- GaAlAs2 (P3m1): HSE06@PBE computed electronic band gap 1.5 eV
- Hf2TaW2C5 (C2/m): rev-vdW-DF2 V/N 11 Å³ per atom
- RhPb2(101) slab (I4/mcm), d_slab = 4.4 Å: RPBE work function φ 3.7 eV
- IrCoCu2Al4 (Cmm2), Fe substituting for Co, 1 in 4: r2SCAN meta-GGA near-Fermi-level density of states (DOS, window half-width ≈ 0.4 eV) 0.114 states/eV per atom
- Mo3Re (P4/mmm): r2SCAN meta-GGA lattice constant a 4.440 angstrom, length of lattice vector c 3.136 angstrom
- wurtzite MgTe(10-10) slab, d_slab = 4.0 Å: HSE06@PBE ionization potential (IP) 6.3 eV
- RuPdSi4 (R-3m), neutral silicon vacancy (VSi) (4-fold site), calculated in a cell of 24 atoms: r2SCAN meta-GGA (remark: doubtful) near-Fermi-level density of states (DOS, window half-width ≈ 0.4 eV) 0.321 states/eV per atom
- Co4Pd3, (100)-oriented slab, around 10 Å thick, {211} surface in the parent cubic setting, substitutional Ir on the outermost Pd sites: DFT-LDA work function φ 5.1 eV
- Cu4OS (P-43m): PBE+U V/N 17 Å³ per atom
- Ge3Si3N8 (P-6): AM05 (remark: doubtful: it includes the strain energy of another functional's geometry) enthalpy of formation -0.6 eV atom⁻¹
- NaAgH2F4 (C2/m), (010) surface, 5.3 Å film: DFT (PBEsol) ionization potential (IP) 5.8 eV
- BiSb3S2Te4 (P1), neutral tellurium-on-sulfur antisite defect (TeS) (3-fold site), 30-atom supercell, elemental reference states: MACE-MPA-0 (machine-learned potential) (remark: doubtful: it relaxed to a cell whose proportions differ from the given one's by over 8%) E_form 0.1 eV
- MgPb(100) slab (Pmma), d_slab = 10.7 Å: DFT-LDA (remark: doubtful: the k-mesh, or the interpolation on it, may be too coarse) near-Fermi-level density of states (DOS, window half-width ≈ 0.2 eV) 0.407 states/eV per atom
- Hf3ZrN4 (Pm-3m): DFT (PBE) near-Fermi-level density of states (DOS, window half-width ≈ 0.4 eV) 0.322 states/eV per atom, E_mix (ref. HfN and ZrN, both Fm-3m) 0.914 meV per atom, modulus of rigidity (Hill average) 155.1 GPa, polycrystalline Young's modulus (Hill) 389.6 GPa, Voigt-Reuss-Hill Poisson ratio ν_VRH 0.256, longitudinal acoustic velocity (polycrystalline average) 6.270 km/s
- kesterite Cu2ZnSiSe4, aluminum substitutional on zinc (AlZn), 1 in every 4 substituted: SevenNet-l3i5 (machine-learned potential) substitutional energy -0.1 eV
- HfN (P63/mmc): BLYP (remark: doubtful) average band velocity magnitude at EF 4.913 10⁵ m/s